First-principles data

- monoclinic HfO2 in P21/c, Ru on Hf's site, net spin 0 μB at charge -2 and 1 μB at charge -3: HSE (remark: a lower electronic state was found; one charge is never the lowest (negative U); such values missed their lab check) E_rel (q = -2, from the q = -3 geometry) 2.61 eV
- alpha-gallium mononitride, B(Ga)–V(Ga) center, net magnetization 2 μB (q = +1), 3 μB (q = 0): DD-r²SCAN (remark: the same atoms are lower as another defect; may be a broken-symmetry spin state; the spin is unsure; such values missed their lab check) E_rel (q = +1, from the q = 0 geometry) 0.60 eV, Huang–Rhys factor S for relaxation in charge state +1 from the geometry of charge state 0 15, ħω_eff, charge state q = +1, along the +1/0 configuration coordinate 34 meV, E_rel (q = 0, from the q = +1 geometry) 0.45 eV, Huang–Rhys factor S for relaxation in charge state 0 from the geometry of charge state +1 11, ħω_eff, charge state q = 0, along the +1/0 configuration coordinate 32 meV
- InGaZnO4 (indium gallium zinc oxide) in P2/m, N(i), no cation disorder, net spin moment per supercell 0 μB in charge state +3 and 1 μB in charge state +2: HSE (remark: an unsure charge correction; such values missed their lab check) E_rel (q = +3, from the q = +2 geometry) 1.36 eV, Huang–Rhys factor S for relaxation in charge state +3 from the geometry of charge state +2 41, ħω_eff, charge state q = +3, along the +3/+2 configuration coordinate 30 meV, E_rel (q = +2, from the q = +3 geometry) 1.50 eV, Huang–Rhys factor S for relaxation in charge state +2 from the geometry of charge state +3 45, ħω_eff, charge state q = +2, along the +3/+2 configuration coordinate 30 meV
- alpha-quartz SiO2 in P3221, P on Si's site next to a vacancy of O, net spin 0 μB at charge +3 and 1 μB at charge +2, in a metastable form at charge +2: r²SCAN (remark: it has rearranged away from the named sites; the pair isn't bound at some charges; an unsure charge correction; such values missed their lab check) E_rel (q = +3, from the q = +2 geometry) 1.94 eV, Huang–Rhys factor S for relaxation in charge state +3 from the geometry of charge state +2 50, ħω_eff, charge state q = +3, along the +3/+2 configuration coordinate 34 meV, E_rel (q = +2, from the q = +3 geometry) 2.26 eV, Huang–Rhys factor S for relaxation in charge state +2 from the geometry of charge state +3 46, ħω_eff, charge state q = +2, along the +3/+2 configuration coordinate 44 meV
- baddeleyite (zirconium(IV) oxide), Re(Zr), net magnetization 2 μB (q = +1), 3 μB (q = 0): r²SCAN (remark: a lower electronic state was found; such values missed their lab check) E_rel (q = +1, from the q = 0 geometry) 1.30 eV, Huang–Rhys factor S for relaxation in charge state +1 from the geometry of charge state 0 34, ħω_eff, charge state q = +1, along the +1/0 configuration coordinate 33 meV, E_rel (q = 0, from the q = +1 geometry) 1.45 eV, Huang–Rhys factor S for relaxation in charge state 0 from the geometry of charge state +1 53, ħω_eff, charge state q = 0, along the +1/0 configuration coordinate 24 meV
- beta-Si3N4 in P63/m, interstitial Si, net spin 0 μB at charge +2 and 1 μB at charge +1: r²SCAN (remark: such values missed their lab check) E_rel (q = +2, from the q = +1 geometry) 0.68 eV, Huang–Rhys factor S for relaxation in charge state +2 from the geometry of charge state +1 14, ħω_eff, charge state q = +2, along the +2/+1 configuration coordinate 38 meV, E_rel (q = +1, from the q = +2 geometry) 0.70 eV, Huang–Rhys factor S for relaxation in charge state +1 from the geometry of charge state +2 20, ħω_eff, charge state q = +1, along the +2/+1 configuration coordinate 26 meV
- C in Fd-3m, Ga on C's site, net spin 1 μB at charge 0 and 0 μB at charge -1: HSE (remark: such values missed their lab check) E_rel (q = 0, from the q = -1 geometry) 0.21 eV, Huang–Rhys factor S for relaxation in charge state 0 from the geometry of charge state -1 2.7, ħω_eff, charge state q = 0, along the 0/-1 configuration coordinate 80 meV, E_rel (q = -1, from the q = 0 geometry) 0.25 eV, Huang–Rhys factor S for relaxation in charge state -1 from the geometry of charge state 0 2.8, ħω_eff, charge state q = -1, along the 0/-1 configuration coordinate 90 meV
- 4H-carborundum, B(i), M_tot = 0 μ_B at q = +3, M_tot = 1 μ_B at q = +2, metastable state at q = +3: HISS (remark: such values missed their lab check) E_rel (q = +3, from the q = +2 geometry) 0.59 eV, Huang–Rhys factor S for relaxation in charge state +3 from the geometry of charge state +2 7.2, ħω_eff, charge state q = +3, along the +3/+2 configuration coordinate 78 meV, E_rel (q = +2, from the q = +3 geometry) 0.54 eV, Huang–Rhys factor S for relaxation in charge state +2 from the geometry of charge state +3 6.7, ħω_eff, charge state q = +2, along the +3/+2 configuration coordinate 76 meV
- diamond cubic Si in Fd-3m, vacancy of Si next to interstitial H, net spin 1 μB at charge 0 and 2 μB at charge -1: r²SCAN (remark: the spin is unsure; such values missed their lab check) E_rel (q = 0, from the q = -1 geometry) 0.17 eV, Huang–Rhys factor S for relaxation in charge state 0 from the geometry of charge state -1 13, ħω_eff, charge state q = 0, along the 0/-1 configuration coordinate 13 meV, E_rel (q = -1, from the q = 0 geometry) 0.19 eV, Huang–Rhys factor S for relaxation in charge state -1 from the geometry of charge state 0 14, ħω_eff, charge state q = -1, along the 0/-1 configuration coordinate 14 meV
- β-Ga2O3 in C2/m, Tc on Ga's site, on the Ga site with 6 O neighbours at a mean 2.00 Å, net spin 1 μB at charge +3 and 2 μB at charge +2, in a metastable form at charge +3: DD-r²SCAN (remark: such values missed their lab check) E_rel (q = +3, from the q = +2 geometry) 0.95 eV, Huang–Rhys factor S for relaxation in charge state +3 from the geometry of charge state +2 25, ħω_eff, charge state q = +3, along the +3/+2 configuration coordinate 30 meV, E_rel (q = +2, from the q = +3 geometry) 1.08 eV, Huang–Rhys factor S for relaxation in charge state +2 from the geometry of charge state +3 28, ħω_eff, charge state q = +2, along the +3/+2 configuration coordinate 32 meV
- ordered Hf0.5Zr0.5O2 in Pc, W(Hf), net magnetization 3 μB (q = -1), 2 μB (q = -2): r²SCAN (remark: one charge is never the lowest (negative U); from an extrapolated curve; such values missed their lab check) E_rel (q = -2, from the q = -1 geometry) 1.02 eV, Huang–Rhys factor S for relaxation in charge state -2 from the geometry of charge state -1 37
- alpha-Al2O3 in R-3c, Os on Al's site, net spin 1 μB at charge -2 and 0 μB at charge -3: r²SCAN (remark: one charge is never the lowest (negative U); from an extrapolated curve; such values missed their lab check) E_rel (q = -3, from the q = -2 geometry) 2.87 eV
- diamond-cubic Ge in Fd-3m, Rh on Ge's site, net spin 1 μB at charge 0 and 0 μB at charge -1: r²SCAN (remark: a lower electronic state was found; such values missed their lab check) E_rel (q = 0, from the q = -1 geometry) 0.21 eV